Computed values

amorphous InGaZnO$_4$, In atom (neighbours O at 2.08, 2.11, 2.20, 2.24, 2.25 and 2.41 Å; nearest metal Zn at 2.99 Å; 4.59 Å from the defect) at an O vacancy (charge +1; the missing O was bonded to 2 Ga and 1 Zn; nearest metals Ga at 1.7 Å, Zn at 1.9 Å, In at 2.8 Å, Ga at 2.8 Å and In at 3.4 Å) by LAK on r2SCAN geometries (remark: not checked against measurements; a learned potential made the glass; the isotropic part lacks core polarization; this form is never the stable one in HSE06) => isotropic hyperfine constant A$_{iso}$ of ¹¹⁵In 100 MHz, smallest-magnitude principal value of the ¹¹⁵In hyperfine tensor 98.0 MHz, principal ¹¹⁵In hyperfine coupling constant of intermediate magnitude 98.0 MHz, principal ¹¹⁵In hyperfine coupling constant of greatest magnitude 105 MHz